Simulation summary

- diamond cubic Si, S(Si)-B(Si) pair, charge 0, spin 1/2, about C3v symmetry, nucleus: Si with 4 Si at 2.36 Å, 9.33 Å from the atom with the most spin, mean of 3 alike: DD-PBE0 on HSE06 geometries (remark: probably depends on the cell's size; rough, as it's sensitive to the k-mesh; the isotropic part lacks core polarization) isotropic hyperfine constant a(²⁹Si) -18.4 MHz, anisotropic ²⁹Si hyperfine constant b (A∥ = a + 2b) -0.13 MHz